r2SCAN+U gives trigonal Na₃CuFe₂O₆ (space group P3̄m1, trigonal) a ρ_calc of 4.52 g/cc and a formation energy with respect to competing phases of 15 meV per atom.
r2SCAN+rVV10 predicts that rhombohedral B₂CN₂ (space group R3m, rhombohedral) has a magnetic moment per atom of 0.00 μB/atom.
r2SCAN+U gives monoclinic SrFe₂O₄ (space group P2₁/m, monoclinic) a formation energy from the elements of -2.05 eV atom⁻¹.
r2SCAN predicts that orthorhombic TaW₃B₂ (space group Fmm2, orthorhombic) has a bulk modulus B of 323 GPa.
HSE06 gives tetragonal Cs₂AgNiF₆ (space group P4/mmm, tetragonal) a formation energy from the elements of -2.23 eV atom⁻¹.
r2SCAN+U predicts that Lu2FeO5 (space group C2/c) has a max. atomic moment of 3.37 μ_B, a μ0M of 0.00 T and an E(lowest non-FM order) − E(FM) of -17 meV per magnetic atom.
r2SCAN+U gives triclinic Co₂FeCl₇ (space group P1, triclinic) a cell volume per atom of 23.2 Å³/atom.
PBEsol+DMFT at 600 K, paramagnetic predicts that tetragonal SrCrHO₂ (space group P4₂/mmc, tetragonal) (double counting: following, kelvin: 600) has a DMFT-calculated electronic gap of the paramagnet of 0.5 eV, a largest long-lived local moment of the paramagnet along a single axis from dynamical mean-field theory of 2.9 μ_B and a largest single-axis instantaneous local moment from dynamical mean-field theory of 3.11 μ_B.